Compound; Symmetry; System; Method; Remark; Result
HfO2 (hafnium oxide); No. 29; Y at the Hf position (YHf), charge 0, spin 1/2, about C1 symmetry, nucleus: O with 2 Hf at 2.02 to 2.13 Å and 1 Y at 2.43 Å, 2.34 Å from the atom with the most spin; HSE06; "a lower, rearranged state exists; the defect's images may have set the spin's place; the electron may be partly the host's own"; p-orbital spin population in the atom's PAW sphere 0.314 electrons
fluorinated monoclinic ZrO2(-111) surface with 18.0 F atoms per nm²; -; recoil ejection of ZrF from the surface, kick along the outward normal to the group ZrF as a whole with ligands that it shared with its neighbours, which has 3 Zr-O, 3 Zr-F and 1 F-Zr bonds to the surface and whose Zr lies 2.30 Å below the highest atom, 1.33 nm² cell at 0 K, one trajectory after a recoil of 17.5 eV, the departing fragment being the kicked atoms with any ligands that hung on them, less any that have broken away; r²SCAN molecular dynamics; may be off, as the trajectory didn't conserve energy well; "m_sph of the departing fragment at t = 9.58 fs 0.00 μ_B; m_sph of the departing fragment at t = 20.17 fs 0.00 μ_B; m_sph of the departing fragment at t = 31.73 fs 0.00 μ_B; m_sph of the departing fragment at t = 43.32 fs 0.00 μ_B; m_sph of the departing fragment at t = 56.1 fs 0.00 μ_B; m_sph of the departing fragment at t = 73.77 fs 0.00 μ_B"
parallel-plate capacitor of wurtzite-type Al0.67Sc0.33N(0001) with both W(110) plates grounded; -; 8 cation planes thick, ordered alloy with zigzag chains of the rarer cation, bcc W strained to fit the film, abrupt single-domain model, with 1 N added for each outermost cation at its top interface, polarized away from the top interface, at the interface that the polarization points away from; r²SCAN+rVV10; "not checked against measurements; an electrode reconstructed"; "out-of-plane separation Δz between the film's outermost cations and the electrode's terminating plane 3.51 Å; rumpling of the electrode's first atomic plane 1.64 Å; Q_Bader/A of the electrode's nearer half 15.29 e/nm²; mean N Bader charge (outermost N sites of the film) -1.60 e; max. height of film N above the film's terminating cation layer 4.77 Å"
TaAl3 (tantalum trialuminide); No. 139; D022 structure, in uniaxial strain normal to (110), lateral lattice held; r2SCAN; -; "energy relative to the unstrained structure at 1.2% tensile strain 2.3 meV/atom; energy relative to the unstrained structure at 3% tensile strain 13.5 meV/atom; energy relative to the unstrained structure at 6% tensile strain 49.3 meV/atom; energy relative to the unstrained structure at 9% tensile strain 101.7 meV/atom; energy relative to the unstrained structure at 12% tensile strain 165.9 meV/atom; energy relative to the unstrained structure at 15% tensile strain 238.4 meV/atom"
SiMe3(NHSiMe3) adsorbed on hydroxylated hexagonal La2O3(0001), with 10.0 OH per nm²; -; coverage 0.83 per nm², intact; r²SCAN+rVV10; "not checked against measurements; one of several forms of this termination; the surface is metastable, as it has a lower form; a bond of the surface opens"; binding energy to the surface (negative if bound) -1.04 eV
single Mo adatom on the Al(111) surface whose outermost layer is one-quarter Zr; -; -; r²SCAN+rVV10; "the adatom is metastable, as it's lower once it enters or rearranges the surface; functionals disagree on its spin; the added element's arrangement is assumed"; energy change on swapping places with a surface atom -2.229 eV
HCO/Ir(111) with 1.9 EtCp nm⁻² preadsorbed; -; 1.61 nm² cell; r²SCAN+rVV10//rev-vdW-DF2; "the same calculation in rev-vdW-DF2 missed its lab check on clean surfaces; the clean surface's cell may differ in width"; coverage-induced change in adsorption energy from the clean surface (positive if weaker) 0.13 eV
In2O3 in the amorphous phase; -; O atom (bonded to 4 In at 2.09 to 2.23 Å), defect-free, quenched sample 7; LAK on r²SCAN geometries; "such values missed their lab check; a learned potential made the glass"; NQCC C_Q for ¹⁷O -2.34 MHz
alpha-cristobalite SiO2 (101) surface carrying 4.9 × 10¹⁴ single silanols/cm²; -; band of the torsion of OH bonded to Si (one mode per cell) at the reacting site after the step Hf-O-H* + AlMe3 → Hf-O-AlMe2* + CH4 (earlier: HfCl4 binds at O-H and loses Cl as HCl, then H2O replaces the grafted group's Cl with OH, releasing HCl (three times)), 1.6 nm² cell; PBEsol; "not checked against measurements; the product may have lower forms; rough, from few k-points"; absolute IR intensity A per cell (E ∥ surface, both directions summed) 210 km/mol
bare TiC(100); -; ordered monolayer of the phosphonic acid C8H19O3P (R-PO(OH)2 → RPO3H* + ½ H2, R = octyl), 3.57 molecules per nm², 1 per cell; r²SCAN+rVV10 on rev-vdW-DF2 geometries; not checked against measurements; "ΔE_rxn per molecule (vs uncoated surface + gas, negative if favourable) -2.52 eV; bare-substrate work function 4.56 eV"
(2×1)-reconstructed Ge(100) surface with each dimer capped by one OH and one H and all OH on the same side of the row; -; "band of the antisymmetric Hf-N stretch of N bonded to two C and Hf (mixed with the N-C stretch of CH2 bonded to C and N; rock of CH3 bonded to N; one mode per cell) at the reacting site after the step O-H* + Hf(NEtMe)4 → O-Hf(NEtMe)3* + HNEtMe, 1.3 nm² cell"; PBEsol; "not checked against measurements; the product may have lower forms"; infrared intensity I_⊥ (per cell, field perpendicular to the surface plane) 0.5 km/mol
gas-phase dissociative ionization e⁻ + YCp2Br → YCpBr + Cp⁺ + 2 e⁻; -; -; ωB97M-V//ωB97X-D3(BJ); not checked against measurements; minimum energy thermochemically required for the reaction at 0 K 12.92 eV
phosphorus-doped γ-InSe, R3m, with P substituting for 6.25% of the Se atoms (1.1×10²¹ /cm³); -; bulk layered crystal, periodic array of neutral dopants, site beside 3 In (in its layer's lower half, along z), at the undoped r2SCAN+rVV10 lattice, site symmetry 3m, no spin-orbit coupling; r²SCAN on r²SCAN+rVV10 geometries; "the same calculation in HSE06 missed its lab check; another form is close in energy, and other methods may prefer it"; "Burstein–Moss shift of the undoped host at the same hole concentration in the rigid-band approximation 0.889 eV; rigid-band optical mass of the undoped host at the same hole density 0.668 m₀; unscreened plasma energy of the undoped host in the rigid-band approximation at the same hole concentration 1.48 eV"
a-Al2O3 on a-SiO2; -; "O vacancy (charge +2; 3.1 Å into the amorphous SiO2 from the interface; nearest its centre are Si at 2.3 Å, O at 2.5 Å and O at 2.6 Å) in a stack"; PBEsol on HSE06 geometries; "atoms' shifts narrowly missed their lab check; one small model of the interface; atoms move off their sites"; "change in initial-state Si 2p binding energy caused by the defect at one atom 3.1 Å from its centre 1.10 eV; change in initial-state Si 2p binding energy caused by the defect at one atom 3.2 Å from its centre 0.91 eV; defect-induced O 1s core-level binding energy shift (initial-state approximation, single atom at 3.3 Å from the defect centre, lower-valued of 2 groups there) 0.92 eV; defect-induced chemical shift of the oxygen 1s binding energy (initial state, one atom, higher-valued of 2 environments at 3.3 Å from the defect centre) 0.98 eV; defect-induced O 1s core-level binding energy shift (initial-state approximation, single atom at 3.4 Å from the defect centre, lower-valued of 2 groups there) 0.65 eV; defect-induced chemical shift of the oxygen 1s binding energy (initial state, one atom, higher-valued of 2 environments at 3.4 Å from the defect centre) 0.74 eV"
hexagonal germanium dioxide; -; complex formed by N at the O position and Al at the Ge position (NO–AlGe), in its lowest form at each charge; HSE06; "the pair may not be bound; the supercell may bias an open shell's anisotropy; not checked against measurements"; "lowest principal elastic dipole moment at charge -1 and E_F = E_v (positive sign: defect expands the lattice) 0.0 eV; intermediate principal double-force moment of the defect (elastic dipole, positive = expansive), charge -1, Fermi level at the top of the valence band 0.7 eV; highest principal component of the elastic dipole tensor, P_max (charge state -1, Fermi level at the valence band maximum, positive for expansion of the host) 3.1 eV"
zinc-blende AsIn; -; Br substituting for As, charge +2, defect conc. 1E20 cm-3, w/o free-carrier scattering; HSE06 (partly with r²SCAN force constants) + T-matrix and Boltzmann transport; the same calculation in r2SCAN missed its lab check on dopants that give free carriers; lattice thermal conductivity κ_L at room temperature in the mass-only approximation for defect scattering 27.2 W m-1 K-1
rhombohedral perovskite lanthanum aluminate; -; Sn at the Al position (SnAl), net spin 1 μB at charge 0 and 0 μB at charge -1; DD-r²SCAN; "one charge is never the lowest (negative U); from an extrapolated curve; such barriers missed their lab check, and real ones can be far lower"; "E_b,n (classical, CC diagram, q = 0 before capture) 0.05 eV; activation barrier for capture of an electron at charge 0, Marcus model 0.05 eV"
amorphous In-Ga-Zn-O (In:Ga:Zn = 4:1:1); -; "O atom (bonded to 2 In and 2 Zn; 3.73 Å from the defect) at an O vacancy holding two H (charge +2; as one H on metal and a hydroxyl; the missing O was bonded to 4 In; nearest metals In at 2.1 Å, In at 2.3 Å, In at 2.5 Å, In at 2.6 Å and Ga at 3.3 Å)"; HSE06 on r²SCAN geometries; "such values missed their lab check; a learned potential made the glass"; NQCC C_Q for ¹⁷O 3.03 MHz
F diffusion along the coincidence interface of Rh(111) with N-terminated wurtzite AlN(000-1); -; matched at 4:3 surface cells, rotated by 30°, AlN strained by -0.1% and -0.1%; PBEsol; "the same calculation in r2SCAN missed its lab check; an idealized interface"; solute segregation energy from the preferred site in bulk rhodium (negative for binding) -1.87 eV
interstitial Ir atom in normal-density a-SiO2 generated by bond switching; -; Fermi level at mid-gap; DD-PBE0 on r²SCAN geometries; "not checked against measurements; the glass is a bond-switching model"; equilibrium charge state 0.00 e
InGaZnO4 (IGZO); No. 10; complex formed by a Ga vacancy and a Zn-on-Ga antisite defect (VGa–ZnGa), with its cations ordered, net spin 2 μB at charge 0 and 1 μB at charge -1; r2SCAN; -; "ΔQ (0/-1) 3.20 amu^½ Å; maximum atomic displacement between charge states 0 and -1 0.40 Å"
Cu (copper); No. 225; molybdenum atoms randomly occupying copper lattice sites, 12.0 per 100 lattice sites, begun with parallel moments; PBEsol; relaxed without spin; "crystal density 9.42 g cm⁻³; (V − V_perfect)/V_perfect at equal number of lattice sites (uncertainty ≥ 0.5 pp) 5.5 %"
gas-phase dissociative ionization e⁻ + YCl2(SMe) → YCl2 + SMe⁺ (rearranged) + 2 e⁻; -; -; ωB97M-V//ωB97X-D3(BJ); not checked against measurements; minimum energy thermochemically required for the reaction at 0 K 11.63 eV
near-interface N vacancy complexed with 2 F atoms at Si2N2O/Si(001); -; 0.2 Å into the Si from interface 1; r2SCAN; "one site in one model; one charge is only metastable; includes a wider rearrangement of the stack; the same calculation in HSE06 missed its lab check"; "+1/0 trap level above the silicon valence band edge 0.88 eV; 0/-1 trap level above the silicon valence band edge 1.17 eV"